First-principles data

Ba₃Pd₂Ag₃ [#63] by r²SCAN => bare plasma frequency ωpl 2.50 eV, vF,rms 4.67 ×10⁵ m/s, ρ·λ 40.0 ×10⁻¹⁶ Ω m², ωp,min 2.21 eV, maximum plasma frequency 2.76 eV, ρλ along the most favorable axis 34.8 ×10⁻¹⁶ Ω m²
SrGe(PO₄)₂ [#12] by r²SCAN => bulk/shear modulus ratio 1.45, longitudinal sound velocity vL 6.50 km/s, sound velocity vT (shear mode) 3.90 km/s, average sound speed v_avg 4.31 km/s, ΘD 558 K, lower limit of lattice thermal conductivity 1.5 W/m-K
CdAl₄Sb₄S [#160] by r2SCAN+rVV10 => elastic shear modulus 28.8 GPa, elastic modulus 74.1 GPa, Poisson's ratio 0.28, calculated density 4.33 g/cc, B 57.1 GPa, universal anisotropy index A^U 0.60
BaSr₂LaPd [#123] by r²SCAN => ΔEf -0.25 eV per atom
BaVN₂ [#64] by r²SCAN => Ba 5p electron count per atom (filled states) 5.9, occupied Ba 5p band center relative to the valence band maximum -13.81 eV, V 3d electron count per atom (filled states) 3.3, occupied V 3d band center relative to the valence band maximum -3.78 eV, N 2p electron count per atom (filled states) 4.2, occupied N 2p band center relative to the valence band maximum -4.13 eV
RbSrBr₃ [#148] by r2SCAN+rVV10 => effective mass of holes in the a–b plane 8.3 m0, hole effective mass along c 6.3 m0
MgHf₄Co₅ [#123] by r²SCAN => DOS at the Fermi level 0.30 per eV per atom
La₆CoRuIn₂ [#225] by r²SCAN => interband imaginary permittivity ε″ at 3 eV 11, interband imaginary permittivity ε″ at 5 eV 7.5
Sc₆Bi₃Sb₂Te [#12] by r2SCAN+rVV10 => bare intraband plasma frequency ħω_p 3.07 eV, smallest principal Drude plasma energy ħω_p 2.99 eV, lowest-energy plasmon 15.70 eV, solar energy absorption of an opaque layer 57 %, daylight transmission at 10 nm thickness 29 %, width of the hyperbolic region 0.00 eV
LuHSe [#187] by r²SCAN => dNN(Lu–H) 2.16 Å, dNN(Lu–Se) 2.89 Å
Y2CoAlO6 [P21/c] by r2SCAN+U shifted to the HSE06 gap => long-wavelength refractive index 2.07, ε∞ 4.30, optical constant n at 589 nm 2.12, long-wavelength Δn 0.027, birefringence (λ = 589 nm) 0.030, Abbe number 30
double perovskite Ba₂YReO₆ by r²SCAN => highest pure quadrupole resonance frequency of oxygen 0.422 MHz
Cr2BeB2 [P4/mbm] by r²SCAN => average volume of chromium atoms by Bader partitioning 9.3 Å3, average volume of beryllium atoms by Bader partitioning 2.2 Å3, average volume of boron atoms by Bader partitioning 10.2 Å3
Gd₂NiPtO₆ [#14] by r2SCAN+U => net spin moment 0.20 μB per atom
La₂Ni₃Cu [#69] by r²SCAN => DOS at the Fermi level 0.51 per eV per atom
NbFe4B2 [Cmmm] by r²SCAN => shortest B–B distance 1.73 Å, dNN(Fe–B) 2.14 Å, dNN(Nb–B) 2.52 Å
Sc₆Ru₅Al₇ [#193] by r²SCAN => mean atoms-in-molecules (AIM) charge on Sc 1.50 e, mean atoms-in-molecules (AIM) charge on Ru -3.39 e, mean atoms-in-molecules (AIM) charge on Al 1.13 e
Y₂ZrCo₂ [#71] by r²SCAN => main component Vzz of the EFG tensor at Y 4.76 ×10²¹ V/m², EFG asymmetry parameter η at the Y site 0.48, main component Vzz of the EFG tensor at Zr 5.39 ×10²¹ V/m², EFG asymmetry parameter η at the Zr site 0.78, absolute value of the nuclear quadrupole coupling constant of zirconium 23.0 MHz, highest pure quadrupole resonance frequency of zirconium 6.29 MHz
C₁₆H₁₄O₆ [#32] by r2SCAN+rVV10 => average volume of carbon atoms by Bader partitioning 9.0 Å3, average volume of hydrogen atoms by Bader partitioning 5.6 Å3, average volume of oxygen atoms by Bader partitioning 15.7 Å3
Tl₃Ca₂PaSe₆ [#12] by r2SCAN+rVV10 => hole effective mass at 4° from the normal to the ab plane 0.34 m0, hole effective mass mh* at 4° from [100] 0.96 m0, hole effective mass along b 1.1 m0
Zr₆CuSn₂ [#189] by r²SCAN => average interband contribution to Im(ε) in the 800–2500 nm range 30
Ba₂Y₃S₆ [#12] by r2SCAN+rVV10 => spectral reflectance R(λ) at 450 nm 16 %, spectral reflectance R(λ) at 550 nm 12 %, spectral reflectance R(λ) at 633 nm 10 %, spectral reflectance R(λ) at 650 nm 10 %
C14H8S4 [Cc] by r2SCAN+rVV10 => elastic modulus c44 5.9 GPa, elastic modulus c55 2.1 GPa, elastic modulus c66 5.9 GPa, elastic modulus c15 -0.2 GPa, elastic modulus c25 -0.3 GPa, elastic modulus c35 -0.4 GPa
Cu₂FeSbO₆ [#73] by r2SCAN+U => atomic volume 11.0 A^3/atom